Relaxed structures from a DFT study of an O vacancy in amorphous InGaZnO4 (cooled at 270 K/ps)

They can include metastable forms and reference structures, such as a clean host or a free molecule. Learned potentials proposed many of the starting structures, and made any amorphous part.

A periodic cell (Ga24In24O95Zn24, charge +2), relaxed in r2SCAN:
167
Lattice="12.9558 0 0 0 12.9558 0 0 0 12.9558" pbc="T T T"
O 4.424 4.337 0.099
O 9.379 6.802 0.417
Ga 10.17 5.153 0.463
Zn 4.563 11.86 0.541
O 10.581 1.408 0.654
Zn 4.423 2.173 0.696
Zn 7.577 3.407 0.704
Ga 1.938 10.807 0.813
Ga 5.129 5.877 0.961
O 6.075 10.536 1.006
O 7.893 12.784 1.11
Zn 12.375 0.118 1.287
O 2.513 1.559 1.26
O 11.717 4.602 1.307
O 3.671 6.985 1.322
O 9.734 9.766 1.348
O 9.296 3.817 1.362
O 1.747 4.205 1.511
In 0.479 5.819 1.514
O 12.24 7.737 1.494
O 0.508 11.415 1.692
O 6.21 2.52 1.762
O 4.826 0.317 1.863
Ga 10.869 2.868 1.888
Zn 9.664 7.936 1.876
In 11.787 10.213 1.934
O 3.364 10.409 1.915
Zn 9.115 11.53 2.044
Ga 6.596 0.704 2.157
O 12.553 1.878 2.2
Ga 1.286 2.588 2.247
O 10.907 12.135 2.438
O 5.909 5.223 2.525
Zn 3.839 8.446 2.509
Ga 6.234 10.21 2.843
O 5.757 8.474 2.967
Zn 3.361 0.991 3.093
Ga 5.886 3.542 3.325
O 7.903 10.771 3.343
O 0.865 6.417 3.5
O 10.075 7.114 3.486
O 10.298 2.39 3.625
Zn 11.005 0.596 3.683
Zn 6.184 6.755 3.731
Ga 3.302 10.897 3.736
In 12.111 7.499 3.777
O 12.273 9.551 3.822
O 7.093 0.604 3.917
O 1.853 2.133 3.972
O 5.127 11.241 3.95
O 4.494 2.642 4.134
O 3.056 9.135 4.24
O 2.519 12.451 4.167
O 7.397 3.359 4.373
Zn 2.408 6.188 4.571
O 4.417 6.559 4.68
Ga 8.194 1.736 5.023
Ga 8.497 11.227 4.981
O 7.448 6.583 5.13
O 9.433 12.885 5.125
Zn 11.126 3.088 5.205
In 9.234 7.667 5.308
In 5.708 12.689 5.342
In 1.202 0.608 5.384
O 12.047 0.909 5.43
Ga 3.251 3.037 5.477
O 2.139 4.516 5.496
Ga 4.035 8.255 5.5
O 9.482 9.779 5.503
Zn 12.242 9.668 5.697
In 8.156 4.666 5.769
O 11.425 7.718 5.862
O 9.377 2.772 6.158
O 12.058 4.37 6.228
O 7.219 11.441 6.303
O 6.898 1.282 6.447
O 2.696 1.574 6.436
O 5.331 9.19 6.385
Ga 10.816 12.873 6.417
Zn 4.48 5.743 6.516
O 2.927 7.162 6.528
O 9.66 5.858 6.56
Ga 0.868 4.584 6.824
O 11.403 11.194 6.815
Ga 11.509 6.149 6.917
O 0.783 9.507 6.923
O 4.439 12.293 6.923
O 4.372 3.893 7.018
O 8.385 8.22 7.444
O 7.039 4.428 7.476
O 0.331 6.256 7.457
Ga 6.546 8.297 7.47
O 0.972 12.616 7.516
In 9.753 9.912 7.572
In 7.752 12.743 7.811
O 9.805 0.497 7.909
In 6.095 2.562 7.938
O 5.534 6.796 7.912
In 1.588 7.911 7.9
Zn 10.281 2.483 7.979
In 4.741 10.586 8.027
In 3.01 0.443 8.176
O 1.606 3.649 8.19
Zn 8.868 6.436 8.284
In 0.008 10.717 8.376
O 12.1 2.121 8.686
O 3.309 9.264 8.799
O 11.319 9.345 8.761
Ga 0.051 0.571 8.879
O 10.743 6.461 8.854
O 4.307 1.961 8.981
Ga 6.386 5.33 8.974
O 6.216 9.349 9.002
O 8.72 11.117 8.987
In 3.455 3.949 9.051
O 9.621 3.832 9.152
O 6.912 0.896 9.277
O 3.981 11.972 9.589
O 2.189 6.986 9.669
In 4.271 7.566 9.673
O 11.924 12.202 9.653
O 1.595 1.029 9.838
O 7.655 6.399 9.762
O 6.476 3.567 9.858
Ga 11.01 8 9.919
In 0.653 3.075 9.982
Ga 10.823 4.949 9.996
O 4.734 5.466 9.958
In 9.915 12.62 9.989
Zn 7.834 9.595 10.057
O 12.588 4.839 10.245
O 0.985 10.499 10.198
In 5.215 0.651 10.537
Ga 0.984 6.04 10.697
In 2.959 10.412 10.738
In 8.415 3.25 10.798
O 2.233 4.411 10.778
O 12.501 7.454 10.786
O 9.429 8.398 10.798
O 10.079 1.483 10.997
Zn 12.692 11.345 11.408
Zn 5.485 4.244 11.458
O 4.212 8.736 11.492
O 9.889 4.894 11.572
O 3.952 1.712 11.835
In 8.017 6.58 11.825
O 9.061 12.021 11.899
Zn 11.799 1.674 12.018
O 0.536 2.58 12.012
O 7.552 9.756 11.96
O 5.787 12.241 11.953
In 1.952 0.927 12.126
O 7.272 4.625 12.18
O 7.698 1.946 12.264
Zn 9.687 9.7 12.318
O 12.939 0.017 12.361
O 1.329 6.468 12.544
O 11.673 10.07 12.485
O 2.825 11.836 12.459
In 12.878 8.349 12.557
Ga 7.288 11.496 12.623
Ga 9.097 0.84 12.662
Zn 2.439 4.198 12.672
Zn 2.937 7.739 12.686
Zn 5.876 8.93 12.747
O 1.751 9.305 12.719
O 6.191 7.043 12.875

A periodic cell (Ga24In24O95Zn24, charge +2), relaxed in HSE06:
167
Lattice="12.9558 0 0 0 12.9558 0 0 0 12.9558" pbc="T T T"
O 4.422 4.347 0.094
O 9.366 6.786 0.407
Ga 10.165 5.144 0.454
Zn 4.566 11.87 0.537
O 10.591 1.407 0.641
Zn 4.426 2.159 0.69
Zn 7.59 3.396 0.707
Ga 1.941 10.797 0.814
Ga 5.127 5.88 0.964
O 6.069 10.538 1.008
O 7.887 12.786 1.112
O 2.521 1.568 1.247
Zn 12.394 0.114 1.29
O 11.715 4.602 1.286
O 3.689 7.004 1.321
O 9.308 3.811 1.359
O 9.755 9.768 1.358
O 1.733 4.209 1.503
In 0.465 5.81 1.513
O 12.237 7.707 1.486
O 0.508 11.397 1.687
O 6.218 2.519 1.772
O 4.832 0.324 1.863
Ga 10.889 2.867 1.87
Zn 9.676 7.924 1.856
O 3.357 10.41 1.926
In 11.783 10.232 1.95
Zn 9.117 11.534 2.044
Ga 6.598 0.704 2.17
O 12.57 1.883 2.164
Ga 1.295 2.59 2.236
O 10.911 12.144 2.438
O 5.897 5.226 2.527
Zn 3.856 8.46 2.519
Ga 6.236 10.222 2.844
O 5.768 8.488 2.984
Zn 3.352 0.992 3.092
Ga 5.882 3.548 3.327
O 7.901 10.788 3.351
O 0.856 6.418 3.491
O 10.085 7.136 3.484
O 10.34 2.41 3.607
Zn 10.992 0.602 3.693
Zn 6.182 6.759 3.737
Ga 3.304 10.901 3.742
In 12.112 7.499 3.765
O 12.271 9.541 3.816
O 7.075 0.617 3.938
O 1.845 2.126 3.96
O 5.128 11.251 3.952
O 4.48 2.672 4.132
O 2.512 12.448 4.168
O 3.064 9.146 4.253
O 7.38 3.371 4.395
Zn 2.405 6.177 4.566
O 4.416 6.571 4.697
Ga 8.51 11.22 4.986
Ga 8.152 1.75 5.054
O 7.478 6.571 5.109
O 9.442 12.873 5.125
Zn 11.104 3.119 5.192
In 9.242 7.659 5.303
In 1.207 0.611 5.371
O 12.063 0.866 5.426
In 5.725 12.659 5.363
Ga 3.251 3.044 5.486
O 2.126 4.511 5.494
Ga 4.031 8.261 5.511
O 9.466 9.762 5.52
Zn 12.248 9.655 5.697
In 8.146 4.673 5.788
O 11.425 7.704 5.848
O 9.366 2.776 6.151
O 12.049 4.379 6.228
O 7.243 11.457 6.313
O 2.685 1.576 6.43
O 5.319 9.193 6.403
Ga 10.823 12.855 6.412
O 6.887 1.281 6.468
Zn 4.475 5.759 6.537
O 2.926 7.168 6.535
O 9.652 5.864 6.571
Ga 0.858 4.586 6.82
O 11.399 11.178 6.819
Ga 11.502 6.149 6.913
O 0.778 9.498 6.939
O 4.441 12.284 6.924
O 4.354 3.904 7.027
O 0.322 6.256 7.449
O 7.008 4.428 7.472
O 8.374 8.229 7.453
Ga 6.538 8.33 7.499
O 0.981 12.606 7.517
In 9.759 9.903 7.577
In 7.768 12.75 7.82
O 9.814 0.491 7.902
O 5.535 6.823 7.943
In 1.576 7.898 7.888
Zn 10.288 2.471 7.992
In 6.087 2.559 7.955
In 4.726 10.587 8.035
In 3.008 0.443 8.161
O 1.596 3.661 8.188
Zn 8.87 6.474 8.299
In 0.01 10.713 8.377
O 12.116 2.108 8.684
O 3.319 9.253 8.805
O 11.325 9.334 8.754
Ga 0.07 0.565 8.875
O 10.74 6.462 8.867
O 4.299 1.962 8.972
In 3.441 3.932 9.041
Ga 6.382 5.332 8.976
O 6.241 9.423 8.988
O 8.752 11.133 8.978
O 9.626 3.813 9.169
O 6.87 0.875 9.258
O 3.962 11.968 9.582
O 11.942 12.196 9.647
O 2.154 6.995 9.665
In 4.223 7.541 9.675
O 1.608 1.035 9.822
O 7.657 6.381 9.779
O 6.482 3.57 9.856
O 4.718 5.452 9.936
Ga 11.01 8.005 9.928
In 0.652 3.076 9.969
Ga 10.818 4.948 9.998
In 9.943 12.607 9.984
Zn 7.846 9.631 10.066
O 12.58 4.832 10.243
O 0.995 10.493 10.188
In 5.192 0.624 10.521
Ga 0.968 6.036 10.702
In 2.958 10.405 10.728
In 8.409 3.273 10.802
O 2.228 4.413 10.762
O 12.477 7.441 10.82
O 9.435 8.426 10.795
O 10.104 1.451 10.983
Zn 12.711 11.334 11.411
Zn 5.482 4.254 11.452
O 4.196 8.722 11.475
O 9.883 4.885 11.569
O 3.957 1.686 11.828
In 7.999 6.564 11.836
O 9.062 12.022 11.895
O 5.791 12.251 11.949
Zn 11.818 1.649 12.015
O 0.549 2.562 11.979
O 7.549 9.777 11.966
In 1.961 0.927 12.114
O 7.265 4.62 12.184
O 7.74 1.958 12.254
Zn 9.695 9.72 12.322
O 0.017 0.005 12.363
O 1.329 6.45 12.545
O 11.684 10.067 12.491
O 2.827 11.815 12.454
Ga 9.122 0.84 12.638
In 12.87 8.346 12.573
Ga 7.285 11.511 12.628
Zn 2.439 4.222 12.665
Zn 2.923 7.736 12.693
Zn 5.88 8.933 12.729
O 1.735 9.293 12.735
O 6.192 7.043 12.873

A periodic cell (Ga24In24O95Zn24, charge +2), relaxed in r2SCAN:
167
Lattice="12.9558 0 0 0 12.9558 0 0 0 12.9558" pbc="T T T"
O 9.491 6.874 0.187
Ga 10.005 5.133 0.292
Zn 4.554 12.042 0.258
O 10.48 1.54 0.576
Zn 7.203 3.55 0.568
Ga 1.951 10.542 0.836
Zn 4.377 1.961 0.889
Ga 5.548 6.066 0.911
O 0.117 10.728 0.948
O 5.964 10.69 0.878
O 7.853 0.009 1.062
Zn 12.031 0.212 1.08
O 2.439 1.405 1.138
O 9.006 3.869 1.169
O 11.519 4.566 1.224
O 3.883 6.789 1.327
In 0.24 5.79 1.404
O 12.2 7.727 1.447
O 10.001 9.902 1.356
O 1.632 4.07 1.701
Zn 10.069 7.913 1.667
O 4.854 0.225 1.818
Ga 10.643 2.966 1.809
O 6.069 2.57 1.899
Zn 9.09 11.688 2.009
O 3.109 10.03 2.101
O 12.472 1.771 2.211
Ga 6.58 0.791 2.273
Ga 1.253 2.314 2.277
O 6.326 5.399 2.447
In 11.738 10.362 2.495
O 10.925 12.28 2.455
O 5.784 8.521 2.749
Ga 6.121 10.297 2.757
Zn 3.855 8.011 2.873
Zn 3.381 0.515 3.205
O 7.842 10.852 3.196
Ga 5.863 3.819 3.341
O 0.917 6.2 3.322
O 10.317 7.326 3.434
Zn 2.389 4.877 3.482
O 10.277 2.581 3.559
Zn 11.162 0.827 3.696
Zn 6.374 6.941 3.693
O 7.299 0.595 3.917
O 1.958 1.892 3.937
O 4.109 3.935 3.875
In 12.354 7.452 3.863
O 12.798 9.502 3.941
Ga 3.195 10.601 3.876
O 4.985 11.209 3.93
O 2.221 12.108 4.154
O 4.567 1.343 4.526
O 3.073 8.91 4.546
O 7.156 3.417 4.604
O 4.588 6.678 4.572
Ga 8.518 11.337 4.846
O 7.675 6.657 4.988
O 9.586 12.893 5.011
Ga 8.145 1.795 5.118
Zn 11.028 3.367 5.093
Ga 3.404 2.652 5.27
In 9.374 7.766 5.258
O 9.565 9.88 5.335
In 5.672 12.756 5.292
O 12.178 0.887 5.385
O 2.168 4.34 5.4
In 1.25 0.437 5.525
In 8.181 4.819 5.833
Zn 4.01 5.291 5.809
Ga 4.12 8.009 5.763
Zn 12.567 9.593 5.831
O 11.563 7.787 5.865
O 9.346 2.953 6.067
O 7.192 11.427 6.075
O 12.034 4.396 6.275
Ga 10.918 12.84 6.329
O 7.036 1.201 6.573
O 2.622 1.519 6.603
O 5.289 9.135 6.607
Ga 0.904 4.592 6.682
O 9.705 6.04 6.661
O 11.607 11.168 6.706
O 4.455 3.636 6.751
Ga 11.539 6.263 7.037
O 3.434 6.848 7.055
O 1.072 9.5 7.065
O 0.431 6.289 7.291
O 4.887 12.389 7.264
O 8.463 8.368 7.424
In 9.924 9.977 7.423
O 6.903 4.72 7.454
O 1.023 12.575 7.644
O 10.141 0.716 7.738
In 6.213 2.713 7.67
Ga 6.674 8.648 7.721
Zn 10.585 2.594 7.785
In 1.748 7.762 7.914
In 7.121 12.283 7.952
In 4.457 10.527 8.081
O 1.674 3.861 8.17
In 3.169 0.448 8.355
In 0.084 10.737 8.422
Zn 9.002 6.76 8.499
O 11.465 9.297 8.62
In 3.6 3.862 8.72
O 12.306 2.244 8.793
O 6.464 10.214 8.796
O 8.936 11.204 8.79
Ga 0.083 0.609 8.918
O 9.925 3.939 8.921
O 10.951 6.625 8.943
O 6.154 7.319 8.905
O 3.288 9.054 8.931
O 4.589 1.938 8.995
Ga 6.532 5.365 9.138
O 7.533 0.617 9.489
O 3.572 11.729 9.568
O 11.835 12.318 9.59
O 6.705 3.353 9.724
In 9.724 12.946 9.677
O 4.768 5.264 9.788
O 2.103 6.931 9.845
In 4.223 7.36 9.769
O 1.659 1.065 9.944
Ga 10.975 5.048 9.939
In 0.859 3.171 9.953
O 8.089 5.779 10.044
Zn 7.992 9.966 10.011
Ga 11.067 8.374 10.119
O 12.733 4.888 10.348
O 9.184 8.353 10.263
O 0.805 10.417 10.349
In 8.651 3.333 10.478
In 5.952 1.376 10.732
In 2.795 10.194 10.793
O 10.033 1.64 10.942
O 2.638 4.034 10.876
Ga 0.76 6.326 10.873
O 12.304 7.485 11.185
Zn 12.421 11.468 11.289
Zn 4.471 3.979 11.508
O 10.072 4.596 11.502
O 11.232 9.874 11.539
In 8.117 7.167 11.612
O 4.228 8.619 11.557
O 5.826 12.495 11.783
Zn 11.734 1.866 11.872
O 4.291 2.005 11.945
O 7.665 9.907 11.94
O 9.022 12.196 11.87
O 0.536 2.642 12.038
In 1.88 0.833 12.09
O 7.617 2.192 12.084
O 12.776 0.1 12.293
Zn 9.602 10.27 12.41
Ga 8.987 1.018 12.564
O 1.428 6.082 12.617
O 1.808 9.077 12.611
Ga 7.222 11.67 12.575
O 2.74 11.752 12.559
Zn 1.81 4.039 12.665
In 12.682 8.853 12.71
Zn 5.793 9.073 12.741
O 5.705 4.58 12.787
O 6.481 7.299 12.823
Zn 2.958 7.555 12.825

A periodic cell (Ga24In24O95Zn24, charge +2), relaxed in HSE06:
167
Lattice="12.9558 0 0 0 12.9558 0 0 0 12.9558" pbc="T T T"
O 9.496 6.853 0.187
Ga 9.997 5.112 0.287
Zn 4.563 12.067 0.256
O 10.5 1.606 0.468
Zn 7.211 3.562 0.549
Ga 1.968 10.523 0.817
Zn 4.383 1.969 0.855
Ga 5.595 6.143 0.896
O 0.137 10.692 0.909
O 5.959 10.712 0.87
Zn 11.98 0.306 0.989
O 7.822 0.065 1.071
O 2.449 1.423 1.111
O 9.009 3.87 1.179
O 11.518 4.572 1.208
O 3.922 6.836 1.303
In 0.219 5.78 1.425
O 9.977 9.876 1.372
O 12.208 7.719 1.462
O 1.606 4.073 1.748
Zn 10.058 7.9 1.673
O 4.856 0.262 1.816
Ga 10.67 2.953 1.773
O 6.038 2.63 1.896
Zn 9.055 11.732 2.001
O 3.1 10.022 2.102
O 12.476 1.78 2.17
Ga 6.571 0.855 2.27
Ga 1.249 2.296 2.265
O 10.907 12.287 2.32
O 6.298 5.46 2.449
In 11.727 10.403 2.421
Ga 6.13 10.317 2.741
O 5.805 8.549 2.803
Zn 3.89 8.028 2.87
Zn 3.395 0.522 3.213
O 7.84 10.877 3.197
Ga 5.771 3.901 3.306
O 0.828 6.172 3.362
O 10.328 7.315 3.447
O 10.274 2.511 3.491
Zn 2.27 4.824 3.553
Zn 11.102 0.744 3.653
Zn 6.384 6.959 3.732
In 12.343 7.507 3.847
O 7.305 0.664 3.91
O 1.969 1.883 3.92
O 4.04 3.966 3.903
O 12.748 9.548 3.892
Ga 3.215 10.604 3.866
O 4.991 11.233 3.909
O 2.251 12.103 4.172
O 4.569 1.352 4.539
O 6.993 3.547 4.62
O 4.6 6.686 4.594
O 3.083 8.925 4.551
Ga 8.525 11.301 4.855
O 7.702 6.677 5.019
O 9.708 12.716 4.955
Ga 7.934 1.966 5.074
Zn 10.98 3.155 5.099
In 9.395 7.761 5.249
O 12.236 0.735 5.264
Ga 3.404 2.645 5.287
In 5.664 12.762 5.284
O 9.506 9.831 5.396
In 1.28 0.436 5.514
O 2.111 4.285 5.464
In 8.192 4.858 5.841
Zn 3.963 5.284 5.792
Ga 4.113 8.011 5.763
Zn 12.581 9.678 5.779
O 9.21 3.01 5.938
O 11.575 7.897 5.878
O 7.184 11.475 6.055
Ga 10.979 12.808 6.292
O 12.097 3.674 6.49
O 6.965 1.242 6.554
O 2.636 1.488 6.612
O 5.289 9.111 6.622
Ga 0.815 4.386 6.74
O 9.807 6.054 6.652
O 11.61 11.133 6.745
O 4.443 3.647 6.766
O 3.384 6.843 7.022
O 1.023 9.427 7.075
O 0.326 6.14 7.214
Ga 11.511 6.556 7.184
O 4.872 12.351 7.252
In 9.926 9.955 7.444
O 6.921 4.749 7.458
O 8.462 8.345 7.48
O 10.379 0.848 7.677
In 6.213 2.75 7.672
Ga 6.674 8.635 7.735
O 1.01 12.592 7.703
Zn 10.996 2.689 7.863
In 1.688 7.673 7.859
In 7.058 12.272 7.939
In 4.45 10.491 8.075
O 1.667 3.773 8.242
In 3.195 0.429 8.371
In 0.076 10.706 8.417
Zn 8.986 6.756 8.531
O 11.451 9.255 8.641
In 3.608 3.832 8.717
O 8.94 11.248 8.737
O 6.468 10.218 8.776
O 10.001 3.934 8.915
O 6.114 7.317 8.899
O 3.247 9.03 8.89
O 4.602 1.935 8.986
O 10.932 6.662 9.021
Ga 0.146 0.539 9.076
Ga 6.521 5.384 9.131
O 7.53 0.613 9.431
O 12.282 2.127 9.362
In 9.747 0.06 9.516
O 3.581 11.685 9.548
O 11.809 12.252 9.579
O 6.727 3.369 9.698
O 4.751 5.262 9.745
In 4.177 7.351 9.718
O 2.06 6.895 9.784
O 1.757 1.021 10.013
Ga 11.006 5.041 9.965
O 8.074 5.8 10.04
Zn 8 10.018 10.003
In 0.973 3.177 10.09
Ga 11.049 8.41 10.188
O 9.17 8.388 10.317
O 0.804 10.427 10.333
In 8.674 3.332 10.422
O 12.762 4.885 10.353
In 5.997 1.401 10.724
In 2.781 10.171 10.756
O 9.954 1.603 10.872
Ga 0.768 6.324 10.9
O 2.68 4.1 10.96
O 12.322 7.494 11.195
Zn 12.375 11.415 11.283
Zn 4.553 4.04 11.503
O 10.055 4.597 11.489
O 4.219 8.608 11.5
Zn 11.752 1.855 11.639
In 8.128 7.154 11.624
O 11.221 9.837 11.595
O 5.825 12.532 11.774
O 4.43 2.112 11.935
O 7.625 9.965 11.911
O 9.012 12.188 11.938
In 1.815 0.775 12.141
O 7.637 2.22 12.056
O 0.575 2.618 12.112
O 12.742 0.085 12.221
Zn 9.57 10.272 12.436
Ga 8.997 1.032 12.518
O 1.414 6.097 12.648
O 1.82 9.074 12.581
Zn 5.806 9.133 12.644
O 2.745 11.749 12.566
Ga 7.217 11.719 12.58
Zn 1.837 4.038 12.732
O 5.808 4.697 12.742
In 12.704 8.821 12.732
O 6.534 7.387 12.845
Zn 2.973 7.56 12.813

A periodic cell (Ga24In24O95Zn24, charge +2), relaxed in r2SCAN:
167
Lattice="12.9558 0 0 0 12.9558 0 0 0 12.9558" pbc="T T T"
O 4.547 4.414 0.086
Zn 4.77 12.049 0.162
Ga 10.095 4.975 0.557
O 10.704 1.295 0.704
Zn 4.466 2.267 0.671
Zn 7.51 3.476 0.781
Ga 5.35 6.032 0.829
O 9.195 6.525 0.764
Ga 2.053 10.722 0.883
O 6.092 10.687 0.88
Ga 1.077 2.678 1.221
O 7.956 12.861 1.177
O 2.585 1.578 1.267
O 11.738 4.465 1.255
O 3.771 6.921 1.301
Zn 12.414 0.057 1.377
O 9.312 3.566 1.417
In 0.304 5.892 1.376
O 12.21 7.788 1.392
O 1.787 4.343 1.547
O 9.785 9.689 1.456
O 0.526 11.338 1.601
O 4.924 0.295 1.66
O 6.074 2.651 1.86
Ga 10.96 2.727 1.937
Zn 9.924 7.809 1.892
In 11.835 10.14 2.02
O 3.297 10.143 2.061
Zn 9.141 11.465 2.137
Ga 6.599 0.82 2.175
O 12.729 1.884 2.174
O 6.218 5.445 2.323
O 10.948 12.057 2.501
O 5.802 8.578 2.692
Zn 3.859 8.159 2.812
Ga 6.098 10.351 2.753
Zn 3.334 0.678 2.897
Ga 5.632 3.936 3.219
O 7.788 10.836 3.345
O 0.882 6.241 3.352
O 10.432 2.259 3.64
Zn 2.204 4.839 3.553
Zn 6.43 6.998 3.574
O 10.344 7.109 3.586
Ga 3.217 10.761 3.817
Zn 10.876 0.408 3.864
O 7.147 0.699 3.901
O 12.432 9.498 3.914
O 4.999 11.344 3.893
O 3.979 4.124 4.011
In 12.342 7.44 3.999
O 2.218 12.299 4.016
O 4.207 1.487 4.44
O 6.944 3.629 4.451
O 4.691 6.8 4.517
O 3.067 9.071 4.5
Ga 7.79 2.051 4.966
O 7.627 6.748 4.996
Ga 8.313 11.242 5.03
Zn 10.906 3.086 5.22
O 1.702 3.837 5.189
In 9.374 7.767 5.327
O 9.474 12.712 5.269
In 5.44 12.913 5.27
O 12.149 0.601 5.457
Ga 3.303 2.787 5.47
O 9.35 9.848 5.638
In 1.212 0.084 5.667
Ga 4.175 8.158 5.654
In 8.036 4.861 5.762
Zn 4.275 5.422 5.779
Zn 12.221 9.684 5.79
O 9.076 2.957 5.95
O 11.471 7.756 6.011
O 7.004 11.675 6.255
O 6.694 1.452 6.416
O 5.407 9.258 6.43
O 2.282 1.59 6.536
Ga 10.866 12.755 6.507
O 11.807 3.935 6.641
O 9.68 5.901 6.593
Ga 0.747 4.199 6.704
O 4.224 3.82 6.846
O 3.341 6.952 6.79
O 4.044 12.32 6.753
O 0.376 6.034 6.972
Ga 11.493 6.105 7.008
O 0.738 9.37 7.048
O 11.432 11.086 6.989
O 6.819 4.658 7.417
In 7.867 0.047 7.59
In 1.619 7.643 7.636
O 8.447 8.281 7.608
Ga 6.643 8.62 7.668
In 9.687 9.98 7.745
O 0.98 12.438 7.756
O 9.958 0.733 7.869
In 6.085 2.737 7.949
In 4.581 10.706 7.867
Zn 10.67 2.653 7.999
In 3.007 0.568 8.237
O 1.549 3.736 8.266
Zn 8.958 6.504 8.327
O 5.803 7.183 8.379
In 12.948 10.543 8.566
O 3.263 9.34 8.793
In 3.425 4.176 8.92
O 10.902 6.409 8.888
O 6.242 9.967 8.88
O 8.707 11.448 8.94
O 4.306 2.107 8.984
O 12.235 2.07 9.048
Ga 6.445 5.516 9.022
O 11.181 9.389 9.026
Ga 0.109 0.472 9.088
O 7.02 1.038 9.17
O 9.709 3.821 9.15
O 2.204 6.794 9.451
In 4.182 7.603 9.617
O 3.987 12.1 9.57
O 11.869 12.187 9.767
O 6.554 3.641 9.852
O 4.742 5.475 9.928
O 7.949 6.144 9.857
O 1.661 1.061 9.982
Ga 11.085 7.906 10.032
In 9.911 12.865 9.982
Ga 10.867 4.894 10.074
In 0.795 3.096 10.154
Zn 7.292 10.696 10.221
In 5.362 0.715 10.406
O 12.623 4.813 10.445
O 0.995 10.613 10.354
Ga 1.044 6.06 10.684
O 12.759 7.559 10.675
In 3.006 10.442 10.676
In 8.435 3.327 10.821
O 2.31 4.43 10.834
O 10.13 1.662 11.091
O 9.794 7.966 11.294
Zn 5.556 4.305 11.404
O 4.251 8.801 11.445
Zn 12.612 11.409 11.517
O 6.13 12.057 11.525
O 9.932 4.823 11.651
O 4.138 1.447 11.912
In 8.191 6.614 11.879
O 7.766 9.866 11.927
O 9.134 12.2 11.902
In 2.117 0.774 12.099
Zn 11.863 1.65 12.051
O 7.691 2 12.314
O 0.67 2.587 12.311
O 7.289 4.686 12.257
O 0.095 0.078 12.397
Zn 9.726 9.599 12.385
O 1.44 6.446 12.536
In 12.911 8.461 12.481
O 11.648 10.109 12.532
O 2.949 11.751 12.501
Ga 9.139 0.96 12.732
Zn 2.683 4.774 12.73
O 6.275 7.18 12.663
Zn 5.993 9.048 12.686
O 1.803 9.291 12.711
Ga 7.48 11.589 12.725
Zn 3.089 7.886 12.799
